Relaxed structures from a DFT study of interstitial N in ZrO2 (P21/c)

They can include metastable forms and reference structures, such as a clean host or a free molecule. Learned potentials proposed many of the starting structures, and made any amorphous part.

A periodic cell (NO96Zr48, charge -3), relaxed in HSE06:
145
Lattice="-4.2917 -10.4497 -5.2508 4.2917 -10.4497 5.2508 -11.1685 5.2249 5.2802" pbc="T T T"
Zr -3.422 -10.251 -3.733
O -4.942 -9.102 -2.726
O -4.488 -11.751 -2.485
O -4.514 -6.59 -2.507
O -7.666 -9.52 -1.914
O -2.699 -4.483 -1.851
O -2.599 -14.765 -1.84
O -2.609 -9.554 -1.841
Zr -6.061 -10.761 -1.464
Zr -6.065 -5.467 -1.527
Zr -3.827 -13.294 -1.111
Zr -8.949 -8.111 -1.147
Zr -3.826 -8.083 -1.098
O -2.096 -17.392 -0.809
O -2.107 -12.161 -0.797
O -2.103 -6.972 -0.79
O -12.412 -6.932 -0.772
O -7.254 -6.949 -0.785
O -7.388 -11.754 -0.287
O -0.209 -14.396 -0.158
O -5.411 -3.989 -0.159
O -0.184 -19.591 -0.123
O -5.397 -14.377 -0.112
O -10.516 -9.159 -0.122
O -5.358 -9.186 -0.065
O -0.22 -9.185 -0.139
O -10.524 -3.964 -0.099
O -0.201 -4.009 -0.115
O -10.062 -6.502 0.133
O -4.928 -6.523 0.134
O -4.91 -11.764 0.169
O -2.076 -0.351 0.617
O -3.054 -3.62 0.679
O -3.044 -13.964 0.777
O -8.162 -8.799 0.768
O -3.033 -8.761 0.794
O -13.332 -3.558 0.807
O -8.194 -3.521 0.804
Zr -1.368 -18.086 1.1
Zr -1.337 -12.833 1.081
Zr -11.635 -7.621 1.103
Zr -6.494 -7.63 1.121
Zr -1.339 -7.617 1.105
Zr -11.655 -2.409 1.141
Zr -6.489 -2.373 1.111
Zr -1.51 -2.304 1.108
Zr -6.502 -12.815 1.229
Zr 0.912 -15.479 1.493
Zr -4.244 -15.444 1.527
Zr -9.374 -10.251 1.547
Zr 0.914 -10.209 1.514
Zr -9.386 -5.019 1.545
Zr -4.261 -5.011 1.506
Zr 0.904 -4.985 1.518
Zr -3.907 0.004 1.51
Zr -4.241 -10.22 1.553
O -2.517 -16.524 1.819
O -2.54 -11.359 1.841
O -2.544 -6.149 1.844
O -7.751 -0.912 1.841
O -12.835 -6.132 1.862
O -7.687 -6.14 1.854
O -7.766 -11.441 2.095
O -5.787 -3.875 2.45
O -5.785 -14.342 2.55
O -0.66 -14.336 2.459
O -10.926 -9.112 2.499
O -5.818 -9.11 2.541
O -0.67 -9.109 2.477
O -10.949 -3.898 2.529
O -0.64 -3.874 2.523
N -2.922 -1.631 2.54
O -5.806 1.351 2.53
O -0.205 -11.796 2.726
O -5.471 -1.297 2.722
O -5.325 -17.017 2.758
O -10.501 -11.783 2.769
O -5.356 -11.782 2.812
O -10.497 -6.57 2.768
O -5.354 -6.568 2.774
O -0.21 -6.56 2.757
O -10.53 -1.345 2.793
O -3.468 -14.767 3.422
O -8.569 -14.72 3.387
O -3.48 -9.553 3.426
O 1.62 -9.548 3.436
O -8.614 -4.316 3.427
O -3.457 -4.324 3.388
O -8.653 0.923 3.427
O -8.605 -9.499 3.455
Zr -6.919 -15.923 3.729
Zr -12.072 -10.682 3.728
Zr -1.747 -10.666 3.736
Zr -12.077 -5.448 3.737
Zr -1.774 -5.436 3.727
Zr -6.936 -0.19 3.724
Zr -6.929 -10.67 3.821
Zr -6.869 -5.385 3.767
Zr -12.09 -0.227 3.771
Zr -4.331 -2.57 3.966
Zr 0.473 -13.349 4.079
Zr -9.826 -13.297 4.167
Zr -4.665 -13.296 4.19
O 2.315 -12.51 4.186
Zr -9.8 -8.038 4.182
Zr -4.669 -8.048 4.187
Zr 0.449 -8.04 4.173
Zr -9.818 -2.828 4.18
Zr -9.889 2.418 4.189
O -2.968 -12.149 4.478
O -8.108 -6.887 4.517
O -2.962 -6.944 4.466
O -8.136 -1.696 4.476
O -8.147 -12.136 4.569
O -1.117 -9.178 5.072
O -6.239 -9.154 5.186
O -6.266 -3.954 5.161
O -0.594 -11.784 5.346
O -10.949 -11.72 5.392
O -5.797 -11.721 5.421
O -10.944 -6.484 5.392
O -5.764 -6.484 5.408
O -0.649 -6.459 5.376
O -10.947 -1.291 5.416
O -5.797 -1.229 5.375
O -10.875 3.917 5.414
O -3.843 -3.512 5.967
O -9.069 -8.709 6.098
O -3.897 -8.74 6.06
O 1.121 -8.547 6.099
O -9.065 -3.491 6.068
O -9.039 1.705 6.061
Zr -7.304 -2.401 6.337
Zr -2.154 -7.663 6.374
Zr -7.36 -7.553 6.426
Zr -5.122 -10.205 6.817
Zr -5.087 -4.945 6.757
O -8.548 -11.365 7.107
O -8.557 -6.061 7.124
O -3.372 -6.134 7.098
O -8.541 -0.895 7.101
O -6.71 -9.1 7.794
O -6.638 -3.855 7.779
O -6.233 -6.549 8.04
Zr -7.915 -5.49 9.157

A periodic cell (NO96Zr48, charge -1), relaxed in HSE06:
145
Lattice="-4.2917 -10.4497 -5.2508 4.2917 -10.4497 5.2508 -11.1685 5.2249 5.2802" pbc="T T T"
Zr -3.387 -10.229 -3.718
O -4.953 -9.106 -2.734
O -4.502 -11.794 -2.493
O -4.492 -6.565 -2.506
O -2.611 -14.773 -1.838
O -7.774 -9.553 -1.802
O -2.622 -9.553 -1.831
O -2.612 -4.308 -1.849
Zr -6.061 -10.668 -1.504
Zr -6.059 -5.449 -1.521
Zr -3.819 -13.292 -1.098
Zr -8.969 -8.055 -1.075
Zr -3.815 -8.054 -1.092
O -2.104 -17.37 -0.772
O -7.251 -12.169 -0.778
O -2.13 -12.163 -0.79
O -12.417 -6.939 -0.772
O -7.255 -6.944 -0.773
O -2.106 -6.934 -0.794
O -0.229 -19.622 -0.112
O -5.385 -14.41 -0.115
O -0.211 -14.392 -0.133
O -10.53 -9.182 -0.111
O -5.385 -9.173 -0.101
O -0.219 -9.174 -0.136
O -10.533 -3.97 -0.106
O -5.371 -3.954 -0.126
O -0.235 -3.947 -0.12
O -4.927 -11.716 0.136
O -10.084 -6.5 0.139
O -4.925 -6.493 0.119
O -3.054 -13.973 0.787
O -8.217 -8.713 0.847
O -3.045 -8.735 0.792
O -13.362 -3.52 0.819
O -8.187 -3.516 0.752
O -3.043 -3.515 0.799
Zr -1.333 -18.061 1.104
Zr -6.487 -12.842 1.114
Zr -1.353 -12.84 1.107
Zr -11.646 -7.617 1.123
Zr -6.499 -7.602 1.134
Zr -1.331 -7.617 1.096
Zr -11.652 -2.398 1.128
Zr -6.497 -2.386 1.111
Zr -1.343 -2.388 1.117
Zr -4.248 -15.457 1.535
Zr 0.914 -15.44 1.507
Zr -4.252 -10.219 1.543
Zr 0.918 -10.243 1.538
Zr -9.405 -4.974 1.533
Zr -4.239 -5.012 1.529
Zr 0.912 -5.002 1.525
Zr -4.244 0.224 1.544
Zr -9.402 -10.242 1.553
O -2.538 -16.579 1.849
O -2.551 -11.35 1.847
O -7.674 -11.346 1.833
O -7.681 -6.065 1.814
O -2.522 -6.12 1.834
O -12.855 -6.134 1.867
O -7.691 -0.914 1.864
O -2.542 -0.897 1.866
O -5.808 -14.333 2.517
O -0.653 -14.335 2.494
O -10.978 -9.103 2.505
O -5.822 -9.11 2.527
O -0.648 -9.114 2.496
O -10.983 -3.885 2.522
O -5.79 -3.865 2.504
O -0.653 -3.888 2.51
O -5.802 1.345 2.514
O -5.314 -6.556 2.725
O -5.353 -17.02 2.769
O -10.529 -11.819 2.765
O -5.361 -11.79 2.766
O -0.225 -11.795 2.775
O -10.515 -6.556 2.764
O -0.203 -6.575 2.757
O -10.516 -1.342 2.776
O -5.356 -1.335 2.775
O -8.58 -4.172 3.321
O -8.635 -14.785 3.438
O -3.47 -14.772 3.412
O -3.477 -9.535 3.417
O 1.686 -9.521 3.42
O -3.474 -4.33 3.428
O -8.619 0.912 3.429
O -8.734 -9.723 3.47
Zr -6.925 -15.907 3.745
Zr -1.776 -10.665 3.736
Zr -1.773 -5.457 3.735
Zr -6.915 -5.422 3.702
Zr -12.071 -0.205 3.747
Zr -12.061 -10.661 3.751
Zr -6.94 -10.689 3.755
Zr -12.082 -5.456 3.761
Zr -6.923 -0.222 3.751
O -7.641 -7.511 4.059
Zr -9.835 -13.297 4.173
Zr -4.678 -13.284 4.16
Zr 0.48 -13.281 4.161
Zr -4.701 -8.058 4.171
Zr 0.486 -8.054 4.158
Zr -9.777 -8.035 4.179
Zr -9.824 -2.834 4.165
Zr -4.67 -2.834 4.166
Zr -9.84 2.386 4.159
O -8.105 -12.214 4.474
O -2.971 -12.148 4.47
O 2.16 -12.14 4.526
O -2.963 -6.949 4.465
O -8.138 -1.674 4.517
N -8.402 -6.475 4.754
O -1.078 -9.178 5.132
O -6.227 -3.946 5.143
O -6.171 -9.269 5.18
O -5.79 -11.763 5.404
O -10.934 -11.714 5.399
O -0.644 -11.716 5.399
O -11.013 -6.488 5.429
O -5.739 -6.488 5.386
O -0.634 -6.494 5.386
O -10.947 -1.259 5.407
O -5.788 -1.278 5.398
O -10.943 3.954 5.405
O -9.027 -8.758 6.031
O -9.044 -3.554 6.043
O -3.89 -8.742 6.058
O 1.248 -8.735 6.057
O -3.903 -3.509 6.061
O -9.064 1.705 6.055
Zr -7.369 -7.561 6.297
Zr -2.204 -7.621 6.36
Zr -7.356 -2.397 6.375
Zr -5.114 -10.231 6.803
Zr -5.105 -5.003 6.793
O -8.552 -11.347 7.105
O -3.387 -6.119 7.099
O -8.563 -0.915 7.128
O -8.622 -6.193 7.265
O -6.671 -9.112 7.796
O -6.676 -3.896 7.776
O -6.218 -6.559 8.01
Zr -7.789 -5.463 9.02

A periodic cell (NO96Zr48, charge +3), relaxed in HSE06:
145
Lattice="-4.2917 -10.4497 -5.2508 4.2917 -10.4497 5.2508 -11.1685 5.2249 5.2802" pbc="T T T"
Zr -3.381 -10.218 -3.728
O -4.956 -9.108 -2.77
O -4.478 -11.801 -2.506
O -4.498 -6.567 -2.504
O -2.628 -9.548 -1.855
O -2.604 -4.214 -1.853
O -2.634 -14.822 -1.797
O -7.784 -9.584 -1.822
Zr -6.057 -10.66 -1.512
Zr -6.109 -5.499 -1.534
Zr -3.804 -13.283 -1.07
Zr -8.979 -8.076 -1.091
Zr -3.811 -8.046 -1.094
O -2.082 -17.504 -0.863
O -7.239 -12.15 -0.776
O -2.094 -12.178 -0.795
O -12.415 -6.957 -0.768
O -7.262 -6.975 -0.794
O -2.108 -6.914 -0.768
O -0.189 -19.65 -0.164
O -5.378 -14.405 -0.096
O -0.224 -14.397 -0.121
O -10.544 -9.18 -0.097
O -5.357 -9.177 -0.115
O -0.227 -9.196 -0.129
O -10.562 -3.953 -0.093
O -5.423 -4.009 -0.126
O -0.26 -3.951 -0.095
O -4.903 -11.711 0.13
O -10.085 -6.496 0.143
O -4.929 -6.508 0.125
O -3.037 -3.469 0.713
O -3.067 -13.928 0.826
O -8.2 -8.744 0.8
O -3.01 -8.736 0.793
O -13.363 -3.482 0.831
O -8.23 -3.515 0.803
Zr -1.342 -18.062 1.111
Zr -1.36 -12.853 1.089
Zr -6.465 -12.813 1.114
Zr -11.633 -7.624 1.125
Zr -6.495 -7.62 1.114
Zr -1.331 -7.605 1.112
Zr -11.642 -2.385 1.146
Zr -6.546 -2.392 1.135
Zr -1.301 -2.469 1.218
Zr 0.875 -10.301 1.407
Zr 0.908 -15.444 1.517
Zr -9.387 -10.227 1.541
Zr -4.229 -10.215 1.528
Zr -9.407 -5.011 1.548
Zr -4.253 -5.014 1.523
Zr 0.924 -5.028 1.544
Zr -4.238 0.209 1.538
Zr -4.267 -15.431 1.569
O -2.525 -16.534 1.797
O -2.483 -11.309 1.834
O -12.861 -6.123 1.84
O -2.539 -6.106 1.837
O -7.686 -11.353 1.865
O -7.693 -6.128 1.856
O -7.709 -0.904 1.865
O -2.525 -0.936 1.853
O -5.83 -14.315 2.536
O -0.699 -14.35 2.511
O -10.968 -9.127 2.533
O -5.791 -9.097 2.518
O -0.432 -9.093 2.547
O -10.97 -3.883 2.534
O -5.81 -3.875 2.495
O -0.659 -3.871 2.541
O -5.827 1.327 2.524
O -5.344 -6.55 2.747
O -5.361 -17.023 2.77
O -10.51 -11.81 2.759
O -5.339 -11.773 2.76
O -0.16 -11.804 2.764
O -10.529 -6.579 2.762
O -0.247 -6.518 2.778
O -10.529 -1.344 2.792
O -5.362 -1.331 2.755
O -8.674 -14.808 3.438
O -3.505 -14.793 3.437
O -8.617 -9.537 3.427
O -3.447 -9.524 3.418
O -8.642 -4.321 3.449
O -3.475 -4.283 3.382
O -8.637 0.859 3.452
Zr -12.064 -10.674 3.744
Zr -6.905 -10.656 3.734
Zr -1.801 -10.685 3.746
Zr -12.095 -5.445 3.717
Zr -6.92 -5.428 3.73
Zr -1.825 -5.411 3.747
Zr -6.91 -0.225 3.75
Zr -6.925 -15.897 3.764
Zr -12.092 -0.208 3.759
O 1.66 -9.768 3.892
Zr 0.29 -13.393 4.137
Zr -4.672 -2.794 4.141
Zr -4.704 -13.284 4.17
Zr -9.774 -13.231 4.186
Zr -9.823 -8.071 4.157
Zr -4.674 -8.042 4.156
Zr -9.837 -2.832 4.178
Zr -9.787 2.323 4.197
Zr 0.362 -7.868 4.262
O -2.988 -12.168 4.457
O -8.106 -12.144 4.498
O 1.995 -11.707 4.513
O -8.145 -6.897 4.518
O -2.965 -6.933 4.48
O -8.124 -1.734 4.496
N 1.362 -10.645 4.716
O -6.25 -9.157 5.147
O -1.094 -9.192 5.141
O -6.213 -3.934 5.119
O -11.035 3.902 5.329
O -0.699 -11.791 5.384
O -10.956 -11.705 5.388
O -5.791 -11.708 5.4
O -10.942 -6.495 5.381
O -5.783 -6.48 5.36
O -0.656 -6.484 5.395
O -10.937 -1.279 5.425
O -5.781 -1.263 5.379
O -3.869 -3.497 6.023
O -9.059 -8.725 6.053
O -3.927 -8.73 6.069
O -9.06 -3.555 6.15
O -9.076 1.707 6.087
O 1.166 -8.601 6.153
Zr -7.344 -7.637 6.332
Zr -7.348 -2.378 6.344
Zr -2.225 -7.646 6.396
Zr -5.003 -4.987 6.702
Zr -5.12 -10.234 6.799
O -8.568 -11.331 7.132
O -3.353 -6.099 7.084
O -8.543 -0.893 7.102
O -8.515 -6.099 7.243
O -6.634 -3.899 7.727
O -6.678 -9.106 7.79
O -6.068 -6.62 7.96
Zr -7.363 -5.42 8.853

A periodic cell (NO96Zr48, charge +4, net moment 1 μB), relaxed in HSE06:
145
Lattice="-4.2917 -10.4497 -5.2508 4.2917 -10.4497 5.2508 -11.1685 5.2249 5.2802" pbc="T T T"
Zr -3.352 -10.22 -3.74
O -4.943 -9.094 -2.8
O -4.506 -11.762 -2.502
O -4.478 -6.55 -2.524
O -7.698 -9.408 -2.022
O -2.619 -9.543 -1.866
O -2.576 -4.162 -1.88
O -2.634 -14.802 -1.827
Zr -6.071 -10.668 -1.513
Zr -6.1 -5.508 -1.535
Zr -3.807 -13.281 -1.076
Zr -8.978 -8.061 -1.078
Zr -3.81 -8.058 -1.104
O -2.112 -12.163 -0.776
O -12.419 -6.941 -0.755
O -2.13 -6.894 -0.779
O -2.164 -17.476 -0.72
O -7.324 -12.032 -0.672
O -7.297 -6.916 -0.736
O -5.379 -14.399 -0.109
O -0.216 -14.397 -0.123
O -10.537 -9.18 -0.082
O -5.361 -9.175 -0.132
O -0.234 -9.196 -0.124
O -10.55 -3.957 -0.102
O -5.403 -3.984 -0.146
O -0.247 -3.938 -0.107
O -4.913 -11.721 0.129
O -10.08 -6.509 0.144
O -4.937 -6.499 0.108
O -8.152 -8.822 0.735
O -3.016 -3.454 0.66
O -3.033 -13.993 0.789
O -3.023 -8.744 0.767
O -8.212 -3.555 0.764
O -13.341 -3.491 0.821
Zr -1.187 -18.021 1.105
Zr -1.362 -12.85 1.093
Zr -6.471 -12.804 1.128
Zr -11.632 -7.629 1.127
Zr -6.492 -7.618 1.11
Zr -1.368 -7.592 1.076
Zr -6.579 -2.42 1.119
Zr -11.632 -2.378 1.152
Zr -1.328 -2.42 1.22
Zr 0.875 -10.298 1.448
Zr 0.945 -15.398 1.525
Zr -4.23 -10.219 1.525
Zr -4.259 -4.989 1.495
Zr 0.916 -4.998 1.515
Zr -4.253 -15.451 1.555
Zr -9.384 -10.237 1.553
Zr -9.413 -5.02 1.551
Zr -4.406 0.066 1.694
O -2.584 -16.737 1.849
O -2.56 -6.089 1.832
O -7.725 -11.409 1.93
O -2.505 -11.333 1.86
O -7.719 -6.168 1.883
O -12.868 -6.148 1.858
O -7.713 -0.923 1.884
O -2.661 -1.098 2.017
O -5.801 -14.332 2.523
O -0.683 -14.337 2.506
O -10.975 -9.144 2.539
O -5.779 -9.101 2.512
O -0.539 -9.07 2.525
O -10.97 -3.893 2.534
O -5.808 -3.873 2.484
O -0.656 -3.846 2.521
O -5.865 1.302 2.565
O -5.339 -6.54 2.735
O -0.276 -6.491 2.743
O -5.359 -17.04 2.761
O -10.54 -11.815 2.785
O -5.343 -11.775 2.758
O -0.174 -11.769 2.779
O -10.532 -6.581 2.767
O -10.526 -1.346 2.79
O -5.412 -1.339 2.811
O -3.459 -4.223 3.345
O -8.628 -14.781 3.41
O -3.463 -14.783 3.388
O -8.595 -9.501 3.398
O -3.426 -9.503 3.407
O -8.624 -4.292 3.422
O -8.65 0.871 3.443
O 1.745 -9.554 3.556
Zr -12.085 -10.666 3.748
Zr -6.902 -10.656 3.743
Zr -12.093 -5.448 3.732
Zr -6.924 -5.434 3.723
Zr -1.854 -5.374 3.738
Zr -6.916 -15.905 3.758
Zr -1.796 -10.663 3.751
Zr -12.081 -0.196 3.753
Zr -6.982 -0.226 3.806
Zr 0.319 -13.337 4.129
Zr -4.671 -8.038 4.145
Zr 0.314 -7.812 4.112
Zr -4.697 -13.295 4.15
Zr -9.735 -13.247 4.16
Zr -9.819 -8.065 4.156
Zr -9.854 -2.847 4.181
Zr -4.676 -2.806 4.181
Zr -9.798 2.341 4.19
O -2.985 -12.159 4.462
O -8.113 -12.112 4.534
O -8.152 -6.872 4.533
O -2.957 -6.911 4.482
O -8.167 -1.719 4.541
O 1.966 -11.441 4.66
N 1.473 -10.225 4.66
O -11.314 -14.4 5.096
O -6.228 -9.158 5.139
O -6.208 -3.938 5.12
O -0.984 -9.134 5.205
O -11.023 3.907 5.331
O -0.696 -11.756 5.407
O -10.948 -11.696 5.402
O -5.777 -11.718 5.397
O -10.945 -6.499 5.402
O -5.771 -6.488 5.352
O -0.627 -6.497 5.38
O -10.953 -1.271 5.415
O -5.817 -1.273 5.414
O 1.516 -9.468 5.718
O -3.893 -8.754 6.045
O -9.028 -8.742 6.019
O -3.839 -3.54 5.994
O -9.06 -3.586 6.138
O -9.048 1.679 6.062
Zr -7.332 -7.631 6.333
Zr -2.219 -7.644 6.386
Zr -7.364 -2.392 6.372
Zr -5.005 -5.004 6.701
Zr -5.114 -10.235 6.787
O -8.566 -11.331 7.144
O -3.354 -6.118 7.091
O -8.599 -0.951 7.162
O -8.524 -6.173 7.264
O -6.616 -3.916 7.717
O -6.669 -9.106 7.778
O -6.062 -6.608 7.959
Zr -7.391 -5.427 8.854

A periodic cell (NO96Zr48, charge +5), relaxed in HSE06:
145
Lattice="-4.2917 -10.4497 -5.2508 4.2917 -10.4497 5.2508 -11.1685 5.2249 5.2802" pbc="T T T"
Zr -3.336 -10.16 -3.721
O -4.987 -9.147 -2.736
O -4.524 -11.797 -2.511
O -4.502 -6.588 -2.503
O -2.595 -14.828 -1.808
O -7.75 -9.547 -1.846
O -2.634 -9.544 -1.826
O -2.628 -4.308 -1.82
Zr -6.116 -5.532 -1.523
Zr -6 -10.612 -1.416
Zr -3.782 -13.331 -1.054
Zr -3.799 -8.033 -1.084
Zr -9.034 -8.017 -1.026
O -7.219 -12.151 -0.87
O -2.099 -17.416 -0.789
O -2.108 -12.174 -0.815
O -12.387 -6.952 -0.789
O -7.309 -6.946 -0.754
O -2.096 -6.935 -0.807
O -2.346 -1.727 -0.535
O -0.197 -19.592 -0.109
O -5.384 -14.427 -0.113
O -0.217 -14.403 -0.143
O -10.569 -9.193 -0.075
O -5.394 -9.191 -0.091
O -0.236 -9.159 -0.115
O -5.25 -4.006 -0.103
O -10.483 -3.941 -0.117
O -0.24 -3.946 -0.137
O -4.923 -11.71 0.125
O -4.974 -6.544 0.144
O -10.094 -6.504 0.155
O -4.384 -1.384 0.276
N -3.125 -1.73 0.602
O -3.057 -13.965 0.795
O -8.223 -8.751 0.793
O -3.071 -8.682 0.826
O -13.318 -3.486 0.819
O -8.197 -3.502 0.817
Zr -1.362 -12.829 1.03
Zr -1.342 -18.072 1.103
Zr -6.484 -12.842 1.109
Zr -11.673 -7.626 1.15
Zr -6.552 -7.629 1.134
Zr -1.338 -7.607 1.079
O -3.043 -3.011 1.051
Zr -11.593 -2.386 1.116
Zr -0.884 -2.522 1.164
Zr -6.583 -2.438 1.197
Zr -4.264 -15.472 1.545
Zr 0.938 -15.508 1.459
Zr -4.289 -10.21 1.523
Zr 0.925 -10.242 1.529
Zr 0.989 -5.103 1.546
O -2.574 -0.911 1.493
Zr -9.405 -10.245 1.555
Zr -4.342 -5.137 1.622
Zr -9.423 -5.028 1.561
O -2.504 -5.979 1.743
Zr -4.385 0.442 1.655
O -7.653 -11.336 1.831
O -2.566 -11.31 1.78
O -2.564 -16.604 1.862
O -12.853 -6.103 1.856
O -7.701 -6.126 1.882
O -7.69 -0.903 1.872
O -0.718 -14.413 2.406
O -5.788 -14.299 2.53
O -10.975 -9.119 2.528
O -5.835 -9.073 2.533
O -0.639 -9.12 2.504
O -10.966 -3.89 2.527
O -5.817 -3.873 2.536
O -0.572 -3.932 2.543
O -5.875 1.436 2.575
O -0.266 -11.84 2.73
O -0.222 -6.595 2.74
O -5.343 -1.284 2.731
O -5.364 -16.974 2.773
O -10.483 -11.819 2.759
O -5.31 -11.775 2.768
O -10.523 -6.567 2.767
O -5.358 -6.534 2.759
O -10.498 -1.352 2.762
O -8.632 -14.764 3.42
O -3.445 -14.749 3.434
O -3.535 -9.553 3.418
O -8.628 -9.545 3.429
O -8.634 -4.31 3.426
O -3.49 -4.349 3.413
O 1.683 -9.578 3.45
O -8.638 0.877 3.453
Zr -1.852 -10.559 3.585
Zr -6.913 -10.659 3.736
Zr -1.775 -5.452 3.734
Zr -12.046 -0.246 3.725
Zr -6.918 -15.866 3.75
Zr -12.045 -10.679 3.762
Zr -12.069 -5.429 3.751
Zr -6.966 -5.429 3.782
Zr -6.945 -0.24 3.786
Zr 0.269 -13.463 3.862
Zr -4.645 -13.271 4.148
Zr -9.766 2.404 4.115
Zr -9.777 -13.253 4.179
Zr -9.83 -8.063 4.17
Zr 0.487 -8.059 4.172
Zr -4.727 -8.043 4.195
Zr -9.838 -2.847 4.181
Zr -4.65 -2.813 4.159
O -2.975 -6.956 4.427
O -2.653 -12.184 4.538
O -8.087 -12.148 4.493
O -8.155 -6.895 4.545
O -8.125 -1.726 4.502
O -1.117 -9.287 5.169
O -6.259 -9.183 5.161
O -6.229 -3.953 5.159
O -10.947 3.994 5.334
O -10.932 -11.721 5.391
O -5.724 -11.721 5.38
O -10.951 -6.476 5.395
O -5.795 -6.499 5.384
O -0.653 -6.524 5.377
O -10.928 -1.267 5.385
O -5.775 -1.282 5.375
O -3.897 -3.483 6.031
O -9.071 -8.756 6.069
O -3.928 -8.719 6.058
O 1.206 -8.707 6.075
O -9.031 -3.572 6.067
O -9.173 1.786 6.11
Zr -2.256 -7.562 6.348
Zr -7.366 -7.63 6.389
Zr -7.324 -2.416 6.351
Zr -5.11 -10.23 6.791
Zr -5.086 -4.998 6.768
O -8.528 -11.348 7.113
O -3.386 -6.08 7.077
O -8.508 -0.919 7.108
O -8.619 -6.244 7.284
O -6.668 -9.111 7.783
O -6.688 -3.912 7.789
O -6.2 -6.552 7.995
Zr -7.692 -5.311 8.942

A periodic cell (NO96Zr48, charge +5), relaxed in HSE06:
145
Lattice="-4.2917 -10.4497 -5.2508 4.2917 -10.4497 5.2508 -11.1685 5.2249 5.2802" pbc="T T T"
Zr -3.363 -10.224 -3.746
O -4.959 -9.086 -2.815
O -4.509 -11.766 -2.508
O -4.471 -6.538 -2.52
O -7.708 -9.414 -2.025
O -2.635 -9.547 -1.877
O -2.585 -4.164 -1.885
O -2.635 -14.808 -1.827
Zr -6.071 -10.666 -1.513
Zr -6.119 -5.517 -1.531
Zr -3.807 -13.282 -1.075
Zr -8.986 -8.066 -1.075
Zr -3.812 -8.058 -1.102
O -2.115 -12.166 -0.78
O -12.426 -6.951 -0.758
O -2.132 -6.897 -0.78
O -2.167 -17.475 -0.703
O -7.325 -12.025 -0.676
O -7.305 -6.924 -0.734
O -0.171 -19.64 -0.207
O -5.384 -14.389 -0.108
O -0.213 -14.391 -0.126
O -10.544 -9.185 -0.078
O -5.36 -9.176 -0.134
O -0.24 -9.204 -0.13
O -10.558 -3.961 -0.103
O -5.423 -3.997 -0.146
O -0.252 -3.956 -0.094
O -4.908 -11.718 0.126
O -10.087 -6.514 0.142
O -4.944 -6.505 0.104
O -3.023 -3.433 0.637
O -8.154 -8.83 0.733
O -3.038 -13.992 0.789
O -3.019 -8.748 0.761
O -8.221 -3.555 0.761
O -13.363 -3.485 0.817
Zr -1.162 -17.976 1.127
Zr -1.368 -12.858 1.082
Zr -6.463 -12.796 1.124
Zr -11.635 -7.633 1.125
Zr -6.496 -7.625 1.11
Zr -1.374 -7.59 1.071
Zr -11.638 -2.384 1.148
Zr -6.593 -2.428 1.114
Zr -1.322 -2.46 1.239
Zr 0.861 -10.31 1.418
Zr 0.955 -15.39 1.521
Zr -4.224 -10.221 1.524
Zr -9.419 -5.025 1.549
Zr -4.271 -4.997 1.49
Zr 0.919 -5.011 1.514
Zr -4.265 -15.441 1.564
Zr -9.384 -10.241 1.552
Zr -4.433 0.029 1.733
O -12.882 -6.15 1.846
O -2.57 -6.083 1.826
O -2.587 -16.731 1.854
O -7.725 -11.412 1.931
O -2.482 -11.326 1.861
O -7.727 -6.177 1.886
O -7.715 -0.925 1.882
O -2.66 -1.093 2.007
O -5.809 -14.328 2.527
O -0.699 -14.343 2.499
O -10.978 -9.15 2.54
O -5.77 -9.104 2.514
O -0.491 -9.063 2.525
O -10.981 -3.899 2.53
O -5.813 -3.876 2.476
O -0.656 -3.854 2.532
O -5.881 1.292 2.572
O -5.338 -6.539 2.727
O -0.299 -6.469 2.735
O -5.358 -17.047 2.763
O -10.545 -11.822 2.781
O -5.336 -11.772 2.754
O -0.143 -11.765 2.79
O -10.542 -6.584 2.761
O -10.531 -1.354 2.786
O -5.432 -1.351 2.816
O -3.462 -4.209 3.329
O -8.649 -14.807 3.411
O -3.473 -14.783 3.392
O -8.592 -9.498 3.398
O -3.408 -9.498 3.404
O -8.629 -4.291 3.414
O -8.662 0.855 3.444
O 1.729 -9.5 3.636
Zr -12.078 -10.658 3.741
Zr -6.902 -10.657 3.738
Zr -12.105 -5.449 3.719
Zr -6.927 -5.432 3.716
Zr -1.876 -5.359 3.74
Zr -12.083 -0.201 3.749
Zr -6.919 -15.912 3.762
Zr -1.791 -10.665 3.751
Zr -6.997 -0.228 3.815
Zr 0.28 -13.369 4.113
Zr -4.667 -8.038 4.139
Zr 0.295 -7.742 4.115
Zr -4.705 -13.293 4.15
Zr -9.731 -13.246 4.154
Zr -9.819 -8.063 4.15
Zr -9.861 -2.853 4.175
Zr -4.679 -2.805 4.181
Zr -9.797 2.319 4.197
O -2.976 -12.162 4.457
O -8.11 -12.123 4.525
O -2.952 -6.917 4.477
O -8.177 -1.724 4.544
O -8.164 -6.854 4.551
O 1.958 -11.301 4.727
N 1.714 -10.099 4.731
O -6.231 -9.154 5.141
O -6.2 -3.939 5.108
O -0.928 -9.133 5.211
O -5.768 -6.49 5.337
O -11.064 3.885 5.305
O -0.677 -11.754 5.403
O -10.936 -11.685 5.394
O -5.781 -11.719 5.393
O -10.951 -6.502 5.391
O -0.643 -6.474 5.385
O -10.953 -1.285 5.414
O -5.821 -1.275 5.412
O 1.505 -9.431 5.741
O -3.89 -8.76 6.042
O -9.026 -8.733 6.017
O -3.824 -3.54 5.98
O -9.052 -3.614 6.138
O -9.048 1.668 6.062
Zr -7.323 -7.645 6.318
Zr -2.218 -7.655 6.389
Zr -7.366 -2.396 6.362
Zr -4.973 -5.008 6.669
Zr -5.118 -10.243 6.785
O -8.567 -11.33 7.138
O -3.334 -6.116 7.079
O -8.609 -0.971 7.17
O -8.519 -6.174 7.323
O -6.595 -3.921 7.686
O -6.677 -9.111 7.782
O -6.009 -6.636 7.927
Zr -7.299 -5.446 8.789
